Calculated properties

Formula & Symmetry & System & Theory & Cubic forces at classical thermal displacements percent of harmonic & Four phonon percent of heat carrying phonons scattering & Tunnelling percent of conductivity \\
\hline
BaZnGeSe4 & Ama2 & at a temperature of 600 K & r²SCAN+rVV10 & 27 & 13 & 13 \\
CuIn5S8 & C2 & at a temperature of 300 K & r2SCAN & 20 & 14 & 2 \\